DFT results

When the reaction Al(C2H5)2* → Al(C2H5)* + C2H5* on Al/Ir-terminated IrAl(110) is calculated with harmonic transition-state theory on RPBE//rev-vdW-DF2, the log10(k<sub>f</sub>/s⁻¹) at 200 °C is 10.0, the log10(k<sub>f</sub>/s⁻¹) at 300 °C is 10.5, the log10(k<sub>f</sub>/s⁻¹) at 400 °C is 10.9 and the log10(k<sub>rev</sub>/s⁻¹) at 300 °C, per site at unit coverages is 4.9.